With PBEsol ΔSCF on r2SCAN+rVV10 geometries, we obtain for a C atom (bonded to 3 H and Al; one of 2 alike) of intact adsorbed AlMe2Cl on CH$_{3}$-terminated amorphous SiO$_{2}$ (4.1 Si-CH$_{3}$ nm⁻²) (at a coverage of 0.69/nm²) (remark: not checked against measurements; one small patch, and a learned potential made the glass) a core-level C 1s binding-energy shift (relative to C bonded to 3 H and Al in gaseous AlMe2Cl) of -2.09 eV.
With r2SCAN ΔSCF, we obtain for an O atom (neighbours Ga at 1.84 Å (which has 4 O), Ga at 1.91 Å (4 O), Ga at 1.96 Å (4 O)) in amorphous InGaZnO$_{4}$ generated with a cooling rate of 270 K/ps (sample 3, generated by quenching, no defect introduced) (remark: not checked against measurements; a learned potential made the glass) a core-level O 1s binding-energy shift (relative to its element's mean in the defect-free film) of 1.15 eV.
With harmonic transition-state theory on RPBE//rev-vdW-DF2, we obtain for the reaction Ru(acac)2* + O* → Ru(acac)* + CH3C(O)2CHC(CH3)O* on Ru(10-15) (acac: acetylacetonate) (remark: a much lower path may exist) a log10 of the forward rate constant in s⁻¹ (200 °C, per site at unit coverages) of -14.3, a log10 of the forward rate constant in s⁻¹ (300 °C, per site at unit coverages) of -9.7, a log10 of the forward rate constant in s⁻¹ (400 °C, per site at unit coverages) of -6.4 and a log10 of the backward rate constant in s⁻¹ (300 °C, per site at unit coverages) of -0.7.